At the LDA level, anatase TiO2 with 1 Be for Ti and 2 F for O in 8 formula units (lowest arrangement found, stress-free, space group P1, the ideal anatase cell's axes a ≤ b, single domain at 0 K and fixed strain) (remark: the same calculation in r2SCAN+rVV10 missed its lab check; the cell is polar, so this may be a frozen ferroelectric's response) shows a directionally averaged static relative permittivity εr of 33.8, an a-axis static dielectric constant of 43.2, a static relative permittivity along the b axis of 36.0 and a c-axis static dielectric constant of 22.1.
According to PBEsol + Boltzmann transport with a constant mean free path, LaRh₃Ga₂ (P6/mmm) (structure optimized with r2SCAN) (remark: not checked against measurements) has a transverse orbital magnetoresistance Δρ/ρ at Bλ = 100 T nm (averaged over three axes) of 1.4 %, a transverse orbital magnetoresistance Δρ/ρ at Bλ = 1000 T nm (averaged over three axes) of 31 %, a three-axis-averaged longitudinal orbital magnetoresistance at Bλ = 100 T·nm of 0.77 % and a three-axis-averaged longitudinal orbital magnetoresistance at Bλ = 1000 T·nm of 12 %.
At the transition-state theory on optB88-vdW//r2SCAN+rVV10 level, MoCl5 adsorbed on a full inhibitor layer of acetic acid (bound by AcOH + OH* → C2H3O2* + H2O; 4.1 per nm²) on amorphous TiO₂ with 4.1 OH/nm² (1.46 nm² periodic slab model) (remark: not checked against measurements; one patch of a glass that a learned potential made; with estimated vibrations) shows an Arrhenius activation energy of molecular desorption at 400 °C of 1.02 eV, a 250 °C rate constant for desorption as the intact molecule, as log10(k/s⁻¹) of 8.5, a 400 °C rate constant for desorption as the intact molecule, as log10(k/s⁻¹) of 10.7 and a 550 °C rate constant for desorption as the intact molecule, as log10(k/s⁻¹) of 12.1.
At the B2GP-PLYP-D3(BJ)//ωB97X-D3(BJ) level, the gas-phase dissociation GeCl3(OEt) → GeCl3 + OEt (remark: not checked against measurements; a structure keeps a stray imaginary mode) shows a bond dissociation energy at 0 K of 3.73 eV.
According to r2SCAN+rVV10//rev-vdW-DF2, the reaction CH2NH* → CH2N* + H* on Si-terminated ZrSi2(021) (axes c < a < b) (remark: not checked against measurements) has an energy of reaction with all species adsorbed separately of -0.30 eV.
According to CCSD(T)//ωB97X-D3(BJ), MoClBr₃⁻ formation by electron attachment to gas-phase MoClBr₄ with loss of a neutral bromine atom (remark: not checked against measurements; a large triples correction) has a thermochemical threshold Eth(0 K) of -1.64 eV.
According to r2SCAN + Boltzmann transport with a constant mean free path, Zr₆CoAs₂ (P6̄2m) (structure optimized with r2SCAN) (remark: not checked against measurements) has a transverse orbital magnetoresistance Δρ/ρ at Bλ = 100 T nm (averaged over three axes) of 1.3 %, a transverse orbital magnetoresistance Δρ/ρ at Bλ = 1000 T nm (averaged over three axes) of 41 %, a three-axis-averaged longitudinal orbital magnetoresistance at Bλ = 100 T·nm of 0.81 % and a three-axis-averaged longitudinal orbital magnetoresistance at Bλ = 1000 T·nm of 21 %.
At the rev-vdW-DF2 level, the reaction Rh(CH2CHCCH2)(Cp)* → Rh(Cp)* + CH2CHCCH2* on Rh(111) shows a rhodium-carbon distance in the activated complex (bond being broken) of 2.56 Å, an absolute value of the transition-state imaginary frequency, frozen slab of 78 1/cm, a net Bader charge of the adsorbate at the transition state of -0.02 e and a zero-point energy correction to the forward activation energy of -0.02 eV.
According to PBEsol, wurtzite ZnO doped with 8.33% Ca on the cation sites ((0001) film, biaxial strain ε = -1%, one quasi-random cation arrangement in a Zn₄₄Ca₄O₄₈ cell) (remark: the same calculation in HSE06 missed its lab check) has a computed band gap (counting any defect levels) of 0.96 eV.
At the ωB97M-V/SMD//B3LYP-D4 with no outer waters level, [Cr(C₆H₅N₃)(OH)(H₂O)₄]²⁺ in aqueous solution (octahedral, quartet, ligand bound by 1 ring N, protonated at ring N; ligand, in any protonation state: benzotriazole) shows a Cr–ligand Wiberg bond order (ring N donor) of 0.39, a Wiberg index for the chromium–hydroxide bond of 0.71, a smallest WBI between Cr and a coordinated water molecule of 0.25 and a highest WBI among the Cr–H2O bonds of 0.33.
At the rev-vdW-DF2 level, the Al₃Sc(111) slab with one C atom substituted at the Sc site 4.9 Å below its Al/Sc-terminated surface (C moves off-site on relaxation) (remark: this method missed its lab check on pure metals) shows a substitutional defect formation energy (μ_C from gaseous CH₄ minus 2 H₂, μ_Sc from bulk solid Sc) of 4.51 eV.
At the scalar-relativistic r2SCAN level, an isolated neutral Be–La atom pair (minimum-energy electronic state among those found) shows an energy of the highest occupied orbital at an internuclear distance of 1.5 Å of -3.17 eV, an energy of the highest occupied orbital at an internuclear distance of 1.6 Å of -3.09 eV, an energy of the highest occupied orbital at an internuclear distance of 1.8 Å of -3.50 eV, an energy of the highest occupied orbital at an internuclear distance of 2 Å of -3.30 eV, an energy of the highest occupied orbital at an internuclear distance of 2.2 Å of -3.25 eV and an energy of the highest occupied orbital at an internuclear distance of 2.4 Å of -3.23 eV.
At the RPBE//rev-vdW-DF2 level, the reaction (EtCp)* → cyclo[C(CHCH3)CHCHCHCH]* + H* on Al/Co-terminated CoAl(110) shows an activation energy from the adsorbed reactant of 0.49 eV.
At the a collision-limit estimate on ωB97M(2)//PBE0-D3(BJ) level, the gas-phase reaction LaCp2(SH) → LaCp2 + SH (remark: not checked against measurements) shows a maximum possible log10 k∞ at 200 °C, k∞ in s⁻¹ of -27.3, a maximum possible log10 k∞ at 300 °C, k∞ in s⁻¹ of -19.6 and a maximum possible log10 k∞ at 400 °C, k∞ in s⁻¹ of -14.3.
At the r²SCAN level, a Si dangling bond (backed by two Si and one Ge) with added Cl near the interface of HfO2/SiO2 on Si0.75Ge0.25(001) strained to Si (0.5 Å beneath interface 1 in Si₀.₇₅Ge₀.₂₅, upper (001) Si₀.₇₅Ge₀.₂₅–SiO₂ interface) (remark: one site in one model; the site was built around H, so may be tight; a lower structure may be missing; not checked against measurements) shows a defect passivation energy with a reservoir of Cl₂ molecules and a mid-gap Fermi level in Si₀.₇₅Ge₀.₂₅ (negative for an exothermic reaction) of -2.86 eV and a passivation reaction energy (negative if exothermic) from HCl, releasing 1/2 H2 (Fermi level at mid-gap of Si0.75Ge0.25) of -1.89 eV.
At the harmonic transition-state theory on optB88-vdW//rev-vdW-DF2 level, the reaction SiN* → N* + Si* on Al-terminated Al3Ti(110) (remark: the same calculation in rev-vdW-DF2 missed its lab check on barriers) shows a log₁₀ of the forward rate constant kf (s⁻¹) at 200 °C of 7.2, a log₁₀ of the forward rate constant kf (s⁻¹) at 300 °C of 8.1, a log₁₀ of the forward rate constant kf (s⁻¹) at 400 °C of 8.8 and a log₁₀(k_−1/s⁻¹), reverse step, per site with θ = 1 for each reacting adsorbate, T = 300 °C of 8.3.
At the scalar-relativistic r2SCAN level, an isolated neutral Sr–Sn atom pair (minimum-energy electronic state among those found) shows an energy of the highest occupied orbital at an internuclear distance of 0.3 Å of -3.55 eV, an energy of the highest occupied orbital at an internuclear distance of 0.35 Å of -3.81 eV, an energy of the highest occupied orbital at an internuclear distance of 0.4 Å of -3.66 eV, an energy of the highest occupied orbital at an internuclear distance of 0.45 Å of -3.61 eV, an energy of the highest occupied orbital at an internuclear distance of 0.5 Å of -3.66 eV and an energy of the highest occupied orbital at an internuclear distance of 0.6 Å of -4.21 eV.
According to r2SCAN+rVV10, the reaction AsH3(g) → AsH2* + H* (dissociative adsorption) at two bonded surface atoms (bare Ge and bare Ge) on Ge(110) with H termination away from the reaction site (1.36 nm² simulation cell) (remark: not checked against measurements) has a reactant adsorption energy (negative if bound) of -0.66 eV and a reaction energy ΔE, separated reactants → product of -1.83 eV.
According to r²SCAN, an O atom (bonded to 1 In and 2 Zn; 2.60 Å from the defect) at interstitial H (charge -1; as a hydroxyl; nearest metals Zn at 2.4 Å, Zn at 2.4 Å, Zn at 2.5 Å, Zn at 2.5 Å and Ga at 2.6 Å) in low-density amorphous InGaZnO₄ (4.75 g/cm³) (remark: not checked against measurements; a learned potential made the glass; it may ionize in a larger cell; metals trap two of the electrons, and in HSE06 such forms are almost never as stable as charge +1; without the cell's charged background, about 0.2 eV higher per unit of positive charge; with the core hole its sign may differ) has an initial-state O 1s core-level binding energy shift relative to the O average in the defect-free film of -0.39 eV and an initial-state ΔBE(O 1s) vs. the same atom without the defect of -0.02 eV.
According to r²SCAN, a Ga atom (bonded to 5 O; 3.43 Å from the defect) at an O vacancy holding two H (charge +2; as one H on metal and a hydroxyl; the missing O was bonded to 1 In and 2 Ga; nearest metals Ga at 1.6 Å, Ga at 2.0 Å, In at 2.6 Å, Ga at 3.2 Å and Ga at 3.3 Å) in amorphous mixed oxide of indium, gallium and zinc in the atomic proportions 1:4:1 (remark: such values missed their lab check; a learned potential made the glass; the sign means little, as η is near 1) has a ⁷¹Ga quadrupolar coupling constant C_Q of -15.7 MHz and an EFG asymmetry parameter η of 0.95.
At the r²SCAN level, an excess Nb atom in non-crystalline Ta₃₆Si₁₄N₅₀ (largest interstitial voids as initial sites, relaxed, arithmetic mean over sites) (remark: not checked against measurements; a learned potential made the glass; the glass settled further at some sites) shows a solution energy referenced to bulk Nb of -0.22 eV.
According to PBEsol, perovskite SrTiO3 with 3 Zr for Ti in 8 formula units (one quasi-random cell, stress-free, space group P1, pseudocubic axes a ≤ b ≤ c, single domain at 0 K and fixed strain) (remark: the same calculation in r2SCAN+rVV10 missed its lab check; the cell is polar, so this may be a frozen ferroelectric's response; omits the quantum motion that keeps real SrTiO3 non-polar) has a minimum principal static relative permittivity of 55.4, a principal static dielectric constant ε2 (ε1 ≤ ε2 ≤ ε3) of 71.7 and a largest principal component of the total (electronic + ionic) static dielectric tensor of 79.7.
According to r2SCAN-D4//ωB97X-D3(BJ), the gas-phase DEA channel Te(SiH₃) + e⁻ → Te⁻ + SiH₃ (remark: not checked against measurements) has a thermochemical threshold Eth(0 K) of 0.67 eV.
According to scalar-relativistic MP2, an isolated neutral He–Mo atom pair (energies in the center-of-mass system, collision at zero impact parameter, lowest state found) (remark: not checked against measurements) has a closest-approach distance at 1 eV of 1.832 Å, a closest-approach distance at 3 eV of 1.492 Å, a closest-approach distance at 10 eV of 1.167 Å, a closest-approach distance at 30 eV of 0.902 Å, a closest-approach distance at 100 eV of 0.637 Å and a closest-approach distance at 300 eV of 0.4432 Å.
According to HSE06 on r2SCAN+rVV10 geometries, strontium-doped HfO₂ in the polar Pca2_1 phase, Sr on 3.12% of cation sites with compensating V_O on 1.56% of O sites (ε = -1% (biaxial), (001) film, Hf₃₁SrO₆₃ SQS supercell, uniform P reversal, oxygen moving across the cation planes via a Pbcm structure) (remark: not checked against measurements) has a barrier height for polarization switching of 179.0 meV per formula unit.
According to HSE06, Pt on Si's site in β-Si3N4 (P63/m) (net spin 1 μB at charge +1 and 0 μB at charge 0) (remark: such values missed their lab check) has a Franck–Condon relaxation energy in charge state +1 after a vertical transition from charge state 0 of 0.58 eV, a S (q = +1, from the q = 0 geometry) of 12, an energy of the effective phonon mode at charge +1, 1D configuration coordinate for the +1/0 transition of 37 meV, a Franck–Condon relaxation energy in charge state 0 after a vertical transition from charge state +1 of 0.62 eV, a S (q = 0, from the q = +1 geometry) of 12 and an energy of the effective phonon mode at charge 0, 1D configuration coordinate for the +1/0 transition of 40 meV.
According to PBE0-D3(BJ)//ωB97X-D3(BJ), SiHCl₃ + CH₃CH(CH₃)OH → SiCl₃OCH(CH₃)₂ + H₂ (gas-phase protonolysis) (remark: the same calculation in ωB97M-V missed its lab check on activation energies) has a singlet TS enthalpy relative to isolated reactants (T = 298 K) of 98.7 kJ/mol.
At the transition-state theory on optB88-vdW//r2SCAN+rVV10 level, the reaction OH* + BuPO3H2 → O2P(OH)Bu* + H2O (BuPO3H2 = butylphosphonic acid) on wurtzite CoO(0001) with 5.7 bridging OH per nm² (a model of cobalt's native oxide) (1.40 nm² cell, gas at 10 Pa) (remark: not checked against measurements; an upper limit; this method nearly closes the oxide's gap; with estimated vibrations) shows an Ea for desorption of the gaseous product (Arrhenius, 250 °C) of 1.14 eV and a lg(k_des/s⁻¹) for gaseous product desorption, T = 250 °C of 5.0.
According to RPBE//r2SCAN+rVV10, the reaction O-Ta(NMe2)4* + H → O-Ta(NMe2)3(NMeCH2)* + H2 (hydrogen abstraction by a radical; following O-H* + Ta(NMe2)5 → O-Ta(NMe2)4* + HNMe2; the grafted Ta is bonded to one O of the surface) on α-cristobalite SiO2(101) with 4.9 single silanols per nm² (1.63 nm² cell) (remark: not checked against measurements) has an Ea from the adsorbed state of -0.03 eV, an ETS relative to separated reactants of 0.02 eV, a backward barrier from the adsorbed products of 0.95 eV and a max(Ej − Ei) over all states i and later states j of the reaction path, including the desorbed state of 0.05 eV.
According to r²SCAN, an O vacancy (charge +1; the missing O was bonded to 3 Ga; nearest metals Ga at 1.7 Å, Ga at 1.8 Å, Ga at 2.1 Å, Ga at 3.1 Å and Ga at 3.1 Å) in Ga₂O₃ with an amorphous structure (remark: not checked against measurements; a learned potential made the glass; this form is never the stable one in HSE06) has a standard deviation of the full EPR spectrum due to In, Ga and H hyperfine splittings of 98.0 mT, a standard deviation σ of the entire In, Ga and H hyperfine pattern in ESR after removing the nucleus with the largest contribution of 14.6 mT and a PR_spin (fraction of cell, ≈180 atoms) of 0.035.
According to RPBE on rescaled r2SCAN geometries, an unsupported (110) film with a thickness of 2.23 nm, made of NiAl (nickel monoaluminide) (Pm3̄m) (11-layer slab) has a density of states at the Fermi level of 0.463 states/(eV atom).
At the HSE06 ΔSCF on r2SCAN+rVV10 geometries level, a surface Hf atom (bonded to 6 O, and to F of the adsorbate; 1.9 Å below the adsorbate-free surface's top heavy atom) beside intact adsorbed CHF3 on hydroxylated monoclinic HfO2(-111), with 2.3 terminal OH and 2.3 bridging OH per nm² (coverage 0.76 per nm²) (remark: its lab check passed, but had no case like this; its calibration, in a metal, may not carry over; less sure for a transition metal in a compound) shows a Hf 4f7/2 core ionization energy (relative to the vacuum level of the surface with no adsorbate, calibrated using one experimental peak) of 21.57 eV.